Simulation summary

Task: estimate the r2SCAN result for a neutral In vacancy in Ti5InGa2 (I4/mcm) (32-atom cell, from the pure elements).
Answer: E$_{f}$ 2.68 eV

Q: What does LC-ωPBE give for the point defect H$_{\mathrm{F}}$ in Ba$_{2}$MgF$_{6}$ (P-3m1, trigonal) (1 in every 18 substituted)?
A: The calculated maximum gap around the Fermi energy is 12.65 eV and the calculated E$_{LUMO}$ − E$_{HOMO}$ is 12.65 eV.

Task: estimate the r2SCAN+SOC result for a neutral Mg vacancy in Mg2STe (I-42d) (32-atom cell, from the pure elements) (remark: doubtful: it includes the strain energy of another functional's geometry).
Answer: E$_{f}$ 4.33 eV

Q: What does PBEsol give for the point defect F$_{\mathrm{O}}$ (5-fold site) in Rb$_{2}$Sb$_{2}$Al$_{2}$O$_{7}$ (P-3m1, trigonal) (1 in every 14 substituted) (remark: doubtful: two programs disagree under PBEsol)?
A: The maximum local spin moment is 0.079 μ_B.

Task: estimate the r2SCAN+rVV10 result for the point defect V$_{\mathrm{C}}^{0}$ (site 2 of 2) in Nb$_{5}$C$_{4}$N (R-3m, rhombohedral) (supercell of 40 atoms).
Answer: DOS within ~0.4 eV of E$_{F}$ 0.372 states/eV per atom

Task: estimate the r2SCAN+rVV10 result for a (010) slab of NiV$_{2}$O$_{6}$ (Amm2, orthorhombic) (10.7 Å slab).
Answer: E$_{vac}$ − E$_{CBM}$ 6.38 eV

Task: estimate the r2SCAN result for the point defect V$_{\mathrm{As}}^{0}$ (site 1 of 4) in Ga$_{7}$P$_{3}$As$_{4}$ (Imm2, orthorhombic) (supercell of 28 atoms).
Answer: mean outward relaxation of the nearest neighbours around the defect -0.176 Å and largest displacement of a host atom 0.901 Å

Q: What does HSE06+D3 give for a freestanding sheet of TeP$_{2}$O$_{6}$F$_{2}$ (P-3, trigonal) (2 layers thick)?
A: The energy of cleavage is 0.16 J/m^2.

Q: What does r2SCAN give for a (010) slab of Mg$_{2}$PtPd$_{3}$ (Cmmm, orthorhombic) (12.1 Å slab) (remark: doubtful)?
A: The DOS within ~0.2 eV of E$_{F}$ is 0.504 states/eV per atom.

Task: estimate the MACE-MPA-0 (machine-learned potential) result for a (11-20) slab of Ba$_{2}$CaBiO$_{6}$ (R-3, rhombohedral) (6.1 Å slab).
Answer: surface energy σ 0.68 J/m^2

Q: What does HSE06 give for a (100) film of CaPdBi (about 11 Å thick (on the ordered crystal's own axes), with Sb for the outermost Bi)?
A: The DOS within ~0.2 eV of E$_{F}$ is 0.270 states/eV per atom.

Task: estimate the MACE-MPA-0 (machine-learned potential) result for the point defect K$_{\mathrm{La}}$ (3-fold site) in La$_{5}$Pt$_{2}$Sn (Fmmm, orthorhombic) (1 in every 20 substituted).
Answer: substitutional energy 1.28 eV